## monoclinic Pt$_{2}$Pd$_{2}$Ni$_{5}$ (100) in C2/m, 20.8 Å thick film
EAM (force field) results
specific surface energy: 1.93 J/m^2

## trigonal PtB (10$\bar{1}$0) in P$\bar{3}$m1, 8.0 Å thick film
r²SCAN+SOC results
specific surface energy: 1.65 J/m^2

## tetragonal ScCr$_{2}$Ga$_{4}$ (101) in I4/mmm, 3.9 Å thick film
r2SCAN meta-GGA results
remark: doubtful: the cell's symmetry or starting geometry may have kept it from a lower structure
specific surface energy: 1.32 J/m^2

## BaCoNiP2 in I-4m2, (100) surface, 5.7 Å film
MACE-MPA-0 (machine-learned potential) results
specific surface energy: 1.02 J/m^2

## tetragonal Mg$_{2}$CuInS$_{4}$ (100) in I$\bar{4}$2m, 14.0 Å thick film
HSEsol results
remark: doubtful: it includes the strain energy of another functional's geometry
specific surface energy: 1.23 J/m^2

## monoclinic Hf$_{2}$N$_{2}$O (010) in P2$_{1}$/m, 6.8 Å thick film
r²SCAN+rVV10 results
specific surface energy: 1.96 J/m^2

## orthorhombic Hf$_{2}$ZrRhAu$_{2}$Al$_{3}$ (010) in Amm2, 17.4 Å thick film
HSE06 hybrid DFT results
remark: doubtful: it includes the strain energy of another functional's geometry
specific surface energy: 2.03 J/m^2

## orthorhombic ZrTi$_{2}$SiO$_{8}$ (010) in Cmmm, 9.7 Å thick film
r2SCAN meta-GGA results
specific surface energy: 0.87 J/m^2